bixbyite indium(III) oxide, Ge(In)–N(O) center, charge +3, spin 1/2, on the In site with 6 O at a mean 2.19 Å, about C1 symmetry, nucleus: In with 6 O at 2.11 to 2.30 Å, 3.21 Å from the atom with the most spin by r2SCAN on HSE06 geometries -> C_Q(¹¹⁵In) 167 MHz, N↑ − N↓ in the atom's Voronoi cell 0.009 electrons
InGaZnO4 (IGZO) (P2/m), V(In)–H(i) center, Ga and Zn ordered in rows, charge -1, spin 1/2, on the In site with 6 O at a mean 2.19 Å, about Cs symmetry, nucleus: In with 6 O at 2.10 to 2.27 Å, 2.23 Å from the atom with the most spin, mean of 2 alike by PBEsol on HSE06 geometries -> C_Q(¹¹⁵In) 138 MHz, N↑ − N↓ in the atom's Voronoi cell -0.004 electrons